{"formula": "bixbyite In2O3", "sg": "Ia-3", "case": "Ir on In's site, charge +1, spin 1/2, on the In site with 6 O at a mean 2.18 Å, about Ci symmetry", "xc": "hybrid DFT (HSE06)", "N↑ − N↓ summed over all In atoms [electrons]": 0.02, "N↑ − N↓ summed over all Ir atoms [electrons]": 0.74, "N↑ − N↓ summed over all O atoms [electrons]": 0.24}